DFT results

SiO2 (Ibam), electrons / r2SCAN+SOC / Seebeck coefficient α for a doping density of 1e+18/cm³ at 300 K: -406 uV/K / Seebeck coefficient α for a doping density of 1e+19/cm³ at 300 K: -215 uV/K / Seebeck coefficient α for a doping density of 1e+20/cm³ at 300 K: -70 uV/K
Cu2InAlSe4 (I-42m), electrons / r2SCAN+SOC (remark: The undoped crystal's own electrons and holes change the coefficient by 10 μV/K or more up to 10¹⁸ per cm³ at 600 K and up to 10¹⁹ at 900 K, and the second set's often at heavier doping and lower temperature too. Those values hang on the gap, and on giving electrons and holes the same relaxation time. r2SCAN usually makes a gap too narrow. HSE06 gives these bands a gap of 1.14 eV) / Seebeck coefficient α for a doping density of 1e+18/cm³ at 300 K: -204 uV/K / Seebeck coefficient α for a doping density of 1e+19/cm³ at 300 K: -72 uV/K / Seebeck coefficient α for a doping density of 1e+20/cm³ at 300 K: -29 uV/K
Ba(OH)2·H2O (No. 26), n-type conduction / HSE06+SOC / Seebeck coefficient α for a doping density of 1e+18/cm³ at 300 K: -405 uV/K / Seebeck coefficient α for a doping density of 1e+19/cm³ at 300 K: -214 uV/K / Seebeck coefficient α for a doping density of 1e+20/cm³ at 300 K: -69 uV/K
delafossite AgAlO2 (R-3m), holes / HSE06+SOC / Seebeck coefficient α for a doping density of 1e+18/cm³ at 300 K: 754 uV/K / Seebeck coefficient α for a doping density of 1e+19/cm³ at 300 K: 556 uV/K / Seebeck coefficient α for a doping density of 1e+20/cm³ at 300 K: 358 uV/K / Seebeck coefficient α for a doping density of 1e+21/cm³ at 300 K: 166 uV/K
CaVF7 (No. 11), p-type conduction / HSE06+SOC (remark: The holes are so heavy that they may hop rather than move in bands, which the calculation assumes) / Seebeck coefficient α for a doping density of 1e+18/cm³ at 300 K: 782 uV/K / Seebeck coefficient α for a doping density of 1e+19/cm³ at 300 K: 584 uV/K / Seebeck coefficient α for a doping density of 1e+20/cm³ at 300 K: 386 uV/K / Seebeck coefficient α for a doping density of 1e+21/cm³ at 300 K: 193 uV/K
CaTiO3 (Cmcm), electrons / r2SCAN+SOC / Seebeck coefficient α for a doping density of 1e+18/cm³ at 300 K: -582 uV/K / Seebeck coefficient α for a doping density of 1e+19/cm³ at 300 K: -386 uV/K / Seebeck coefficient α for a doping density of 1e+20/cm³ at 300 K: -205 uV/K / Seebeck coefficient α for a doping density of 1e+21/cm³ at 300 K: -79 uV/K
Ag2Cr2O7 (No. 2), n-type conduction / r2SCAN+SOC (remark: The undoped crystal's own electrons and holes change the coefficient by 10 μV/K or more up to 10¹⁸ per cm³ at 900 K, and the second set's often at heavier doping and lower temperature too. Those values hang on the gap, and on giving electrons and holes the same relaxation time. r2SCAN usually makes a gap too narrow. HSE06 gives these bands a gap of 2.42 eV; The electrons are so heavy that they may hop rather than move in bands, which the calculation assumes) / Seebeck coefficient α for a doping density of 1e+18/cm³ at 300 K: -740 uV/K / Seebeck coefficient α for a doping density of 1e+19/cm³ at 300 K: -542 uV/K / Seebeck coefficient α for a doping density of 1e+20/cm³ at 300 K: -343 uV/K / Seebeck coefficient α for a doping density of 1e+21/cm³ at 300 K: -146 uV/K
BaZrSi3O9 (No. 188), n-type conduction / HSE06+SOC / Seebeck coefficient α for a doping density of 1e+18/cm³ at 300 K: -617 uV/K / Seebeck coefficient α for a doping density of 1e+19/cm³ at 300 K: -423 uV/K / Seebeck coefficient α for a doping density of 1e+20/cm³ at 300 K: -250 uV/K / Seebeck coefficient α for a doping density of 1e+21/cm³ at 300 K: -90 uV/K
La2YInO6 (No. 14), n-type conduction / HSE06+SOC / Seebeck coefficient α for a doping density of 1e+18/cm³ at 300 K: -398 uV/K / Seebeck coefficient α for a doping density of 1e+19/cm³ at 300 K: -208 uV/K / Seebeck coefficient α for a doping density of 1e+20/cm³ at 300 K: -62 uV/K
GeAs4Se7 (No. 164), p-type conduction / r2SCAN+SOC (remark: The undoped crystal's own electrons and holes change the coefficient by 10 μV/K or more up to 10¹⁹ per cm³ at 600 K and up to 10²⁰ at 900 K, and the second set's often at heavier doping and lower temperature too. Those values, of which some even have their sign reversed, hang on the gap, and on giving electrons and holes the same relaxation time. r2SCAN usually makes a gap too narrow. HSE06 gives these bands a gap of 0.66 eV) / Seebeck coefficient α for a doping density of 1e+18/cm³ at 300 K: 606 uV/K / Seebeck coefficient α for a doping density of 1e+19/cm³ at 300 K: 408 uV/K / Seebeck coefficient α for a doping density of 1e+20/cm³ at 300 K: 214 uV/K / Seebeck coefficient α for a doping density of 1e+21/cm³ at 300 K: 45 uV/K
Sr7H12Br2 (No. 174), n-type conduction / HSE06+SOC / Seebeck coefficient α for a doping density of 1e+18/cm³ at 300 K: -638 uV/K / Seebeck coefficient α for a doping density of 1e+19/cm³ at 300 K: -440 uV/K / Seebeck coefficient α for a doping density of 1e+20/cm³ at 300 K: -248 uV/K / Seebeck coefficient α for a doping density of 1e+21/cm³ at 300 K: -92 uV/K
In4As3P (No. 25), n-type conduction / HSE06+SOC / Seebeck coefficient α for a doping density of 1e+18/cm³ at 300 K: -120 uV/K / Seebeck coefficient α for a doping density of 1e+19/cm³ at 300 K: -38 uV/K
CaBi4S7 (No. 8), n-type conduction / r2SCAN+SOC (remark: The undoped crystal's own electrons and holes change the coefficient by 10 μV/K or more up to 10¹⁸ per cm³ at 900 K, and the second set's often at heavier doping and lower temperature too. Those values hang on the gap, and on giving electrons and holes the same relaxation time. r2SCAN usually makes a gap too narrow. HSE06 gives these bands a gap of 1.00 eV) / Seebeck coefficient α for a doping density of 1e+18/cm³ at 300 K: -398 uV/K / Seebeck coefficient α for a doping density of 1e+19/cm³ at 300 K: -208 uV/K / Seebeck coefficient α for a doping density of 1e+20/cm³ at 300 K: -58 uV/K
Sn(PF6)F (P1), holes / r2SCAN+SOC (remark: The holes are so heavy that they may hop rather than move in bands, which the calculation assumes) / Seebeck coefficient α for a doping density of 1e+18/cm³ at 300 K: 712 uV/K / Seebeck coefficient α for a doping density of 1e+19/cm³ at 300 K: 513 uV/K / Seebeck coefficient α for a doping density of 1e+20/cm³ at 300 K: 316 uV/K / Seebeck coefficient α for a doping density of 1e+21/cm³ at 300 K: 122 uV/K
In2AlN3 (Cmc21), electrons / r2SCAN+SOC / Seebeck coefficient α for a doping density of 1e+18/cm³ at 300 K: -258 uV/K / Seebeck coefficient α for a doping density of 1e+19/cm³ at 300 K: -97 uV/K / Seebeck coefficient α for a doping density of 1e+20/cm³ at 300 K: -27 uV/K
La3RhO6 (No. 148), p-type conduction / HSE06+SOC (remark: The holes are so heavy that they may hop rather than move in bands, which the calculation assumes) / Seebeck coefficient α for a doping density of 1e+18/cm³ at 300 K: 728 uV/K / Seebeck coefficient α for a doping density of 1e+19/cm³ at 300 K: 529 uV/K / Seebeck coefficient α for a doping density of 1e+20/cm³ at 300 K: 331 uV/K / Seebeck coefficient α for a doping density of 1e+21/cm³ at 300 K: 134 uV/K
AgTaS3 (No. 63), p-type conduction / HSE06+SOC / Seebeck coefficient α for a doping density of 1e+18/cm³ at 300 K: 420 uV/K / Seebeck coefficient α for a doping density of 1e+19/cm³ at 300 K: 227 uV/K / Seebeck coefficient α for a doping density of 1e+20/cm³ at 300 K: 75 uV/K
Ga7AlSb8 (No. 216), p-type conduction / r2SCAN+SOC (remark: The undoped crystal's own electrons and holes change the coefficient by 10 μV/K or more up to 10¹⁸ per cm³ at 600 K and up to 10¹⁹ at 900 K, and the second set's often at heavier doping and lower temperature too. Those values, of which some even have their sign reversed, hang on the gap, and on giving electrons and holes the same relaxation time. r2SCAN usually makes a gap too narrow. HSE06 gives these bands a gap of 0.76 eV) / Seebeck coefficient α for a doping density of 1e+18/cm³ at 300 K: 388 uV/K / Seebeck coefficient α for a doping density of 1e+19/cm³ at 300 K: 200 uV/K / Seebeck coefficient α for a doping density of 1e+20/cm³ at 300 K: 68 uV/K
MgBe2Se3 (No. 9), p-type conduction / HSE06+SOC / Seebeck coefficient α for a doping density of 1e+18/cm³ at 300 K: 494 uV/K / Seebeck coefficient α for a doping density of 1e+19/cm³ at 300 K: 303 uV/K / Seebeck coefficient α for a doping density of 1e+20/cm³ at 300 K: 147 uV/K / Seebeck coefficient α for a doping density of 1e+21/cm³ at 300 K: 50 uV/K
GaGeS (No. 166), n-type conduction / r2SCAN+SOC (remark: The undoped crystal's own electrons and holes change the coefficient by 10 μV/K or more up to 10¹⁸ per cm³ at 600 K and up to 10¹⁹ at 900 K, and the second set's often at heavier doping and lower temperature too. Those values hang on the gap, and on giving electrons and holes the same relaxation time. r2SCAN usually makes a gap too narrow. HSE06 gives these bands a gap of 0.67 eV) / Seebeck coefficient α for a doping density of 1e+18/cm³ at 300 K: -265 uV/K / Seebeck coefficient α for a doping density of 1e+19/cm³ at 300 K: -104 uV/K / Seebeck coefficient α for a doping density of 1e+20/cm³ at 300 K: -34 uV/K
Sr2BiSbO6 (No. 12), p-type conduction / HSE06+SOC / Seebeck coefficient α for a doping density of 1e+18/cm³ at 300 K: 601 uV/K / Seebeck coefficient α for a doping density of 1e+19/cm³ at 300 K: 403 uV/K / Seebeck coefficient α for a doping density of 1e+20/cm³ at 300 K: 213 uV/K / Seebeck coefficient α for a doping density of 1e+21/cm³ at 300 K: 58 uV/K
CuAlSeS (No. 9), n-type conduction / r2SCAN+SOC / Seebeck coefficient α for a doping density of 1e+18/cm³ at 300 K: -288 uV/K / Seebeck coefficient α for a doping density of 1e+19/cm³ at 300 K: -117 uV/K / Seebeck coefficient α for a doping density of 1e+20/cm³ at 300 K: -54 uV/K
BiPd2O4 (P-1), holes / HSE06+SOC / Seebeck coefficient α for a doping density of 1e+18/cm³ at 300 K: 682 uV/K / Seebeck coefficient α for a doping density of 1e+19/cm³ at 300 K: 484 uV/K / Seebeck coefficient α for a doping density of 1e+20/cm³ at 300 K: 288 uV/K / Seebeck coefficient α for a doping density of 1e+21/cm³ at 300 K: 92 uV/K
SrY2S4 (No. 63), n-type conduction / HSE06+SOC / Seebeck coefficient α for a doping density of 1e+18/cm³ at 300 K: -435 uV/K / Seebeck coefficient α for a doping density of 1e+19/cm³ at 300 K: -242 uV/K / Seebeck coefficient α for a doping density of 1e+20/cm³ at 300 K: -85 uV/K / Seebeck coefficient α for a doping density of 1e+21/cm³ at 300 K: -19 uV/K